DD-RSH-CAM run on 2H-MoSe2 (space group P63/mmc), Rh on Mo's site (remark: this charge state isn't settled) finished: distance from the Rh atom to its nearest neighbour, Se (charge -2) = 2.39 Å, displacement of the Rh atom from the lattice site (charge -2) = 0.64 Å